{"formula": "ordered In1.5Ga0.5O3", "sg": "R-3", "xc": "PBE", "energy relative to the R3 order [meV/atom]": 6.103}
{"formula": "CdP2SnS6", "sg": "R-3", "case": "R-3 order with 0% unlike pairs", "xc": "PET-OMat-S (machine-learned potential)", "remark": "doubtful: it includes the strain energy of another functional's geometry", "energy relative to the R3 order [meV/atom]": 2.526}
{"formula": "Sc2InGaO6", "sg": "R32", "case": "R32 atomic arrangement with 0% mixed pairs", "xc": "optB88-vdW", "remark": "doubtful: it includes the strain energy of another functional's geometry", "energy relative to the R3 order [meV/atom]": 1.394}
{"formula": "ordered Ga0.5Al1.5O3", "sg": "R-3", "case": "R-3 atomic arrangement with 12% mixed pairs", "xc": "PBE0", "remark": "doubtful: it includes the strain energy of another functional's geometry", "energy relative to the R3 order [meV/atom]": 1.025}
{"formula": "ScIn3O6", "sg": "R32", "case": "R32 atomic arrangement with 38% mixed pairs", "xc": "TPSS", "remark": "doubtful: it includes the strain energy of another functional's geometry", "energy relative to the R3 order [meV/atom]": -0.616}
{"formula": "ordered In0.5Ga1.5O3", "sg": "R32", "xc": "PBEsol", "energy relative to the R3 order [meV/atom]": 1.061}
{"formula": "Mg2TiSiO6", "sg": "R-3", "case": "R-3 atomic arrangement with 100% mixed pairs", "xc": "r²SCAN", "energy relative to the R3 order [meV/atom]": 9.786}
{"formula": "BiInGa2O6", "sg": "R-3", "case": "R-3 atomic arrangement with 100% mixed pairs", "xc": "r²SCAN", "remark": "doubtful: it includes the strain energy of another functional's geometry", "energy relative to the R3 order [meV/atom]": 8.358}
{"formula": "Sc3GaO6", "sg": "R-3", "xc": "LDA", "energy relative to the R3 order [meV/atom]": -5.947}
{"formula": "ordered Ga1.5Al0.5O3", "sg": "R32", "case": "R32 atomic arrangement with 38% mixed pairs", "xc": "revPBE", "remark": "doubtful: it includes the strain energy of another functional's geometry", "energy relative to the R3 order [meV/atom]": 0.611}